Within DD-RSH-CAM, Ge-site Al (AlGe) in triclinic Ge4SeS3 (P-1) (ordered alloy, Wyckoff position 2i, coordinated by 3 S at an average distance of 2.44 Å) is found to have a d_min(Al–S), q = +1 of 2.25 Å, an Al off-site displacement, q = +1 of 0.71 Å, a d_min(Al–S), q = 0 of 2.33 Å, an Al off-site displacement, q = 0 of 0.23 Å, a d_min(Al–S), q = -1 of 2.35 Å and an Al off-site displacement, q = -1 of 0.10 Å.